Calculated properties

## Al₃La₄O₁₀ [I4/mmm]
HISS results
average DOS within approximately ±0.4 eV of the Fermi level: 0.096 states/eV per atom

## Sn₂Ga₂Co₃ [C2/m]
HSE06 results
average DOS within approximately ±0.4 eV of the Fermi level: 0.198 states/eV per atom
spin polarization near E_F: -1.82 %
largest local magnetic moment (spin contribution): 1.095 Bohr magnetons

## Ga₂Mg₆Sr [P4/mmm], aluminum on the magnesium site (site 1 of 3), on 1 of 24 sublattice sites
vdW-DF-cx results
average DOS within approximately ±0.4 eV of the Fermi level: 0.391 states/eV per atom

## Ti₄O₅ [I4/m], silver on the titanium site, on 1 of 16 sublattice sites
HSE06 results
remark: doubtful: the cell isn't fully relaxed
average DOS within approximately ±0.4 eV of the Fermi level: 0.108 states/eV per atom

## Sc₄C₂SbP [P-6m2], neutral antimony on the phosphorus site, 32-site supercell
r²SCAN+SOC results
average DOS within approximately ±0.4 eV of the Fermi level: 0.235 states/eV per atom

## IrFe₆V [P4/mmm]
PBEsol results
remark: doubtful
average DOS within approximately ±0.4 eV of the Fermi level: 0.870 states/eV per atom
spin polarization near E_F: -10.85 %
largest local magnetic moment (spin contribution): 2.554 Bohr magnetons

## Ti₅Te₈ [C2/m], neutral tellurium vacancy defect (site 1 of 3), 26-site supercell
r²SCAN+SOC results
average DOS within approximately ±0.4 eV of the Fermi level: 0.857 states/eV per atom

## Zn₅Ir₆Ge [Cmmm]
r²SCAN+SOC results
average DOS within approximately ±0.4 eV of the Fermi level: 0.452 states/eV per atom

## SiBi₃S₆ [Cmc2₁], antimony on the silicon site, on 1 of 4 sublattice sites
HSE06 results
average DOS within approximately ±0.4 eV of the Fermi level: 0.067 states/eV per atom

## Heusler FeCo2Ge [Fm-3m], Si substituting for Co, 1 in 16
r²SCAN results
average DOS within approximately ±0.4 eV of the Fermi level: 0.452 states/eV per atom
spin polarization near E_F: -38.17 %
cell spin magnetic moment: 47.72 Bohr magnetons
largest local magnetic moment (spin contribution): 3.187 Bohr magnetons

## WRu2 [C2/c]
PBEsol results
average DOS within approximately ±0.4 eV of the Fermi level: 0.814 states/eV per atom

## Bi2Fe4O9 [Pbam], Mg substituting for Bi, 1 in 4
PBEsol results
remark: not the ground state; doubtful: the moment doesn't fit the electron count, so bands are partly filled on this k-mesh
average DOS within approximately ±0.4 eV of the Fermi level: 0.617 states/eV per atom
spin polarization near E_F: -45.08 %
cell spin magnetic moment: 22.64 Bohr magnetons
largest local magnetic moment (spin contribution): 3.327 Bohr magnetons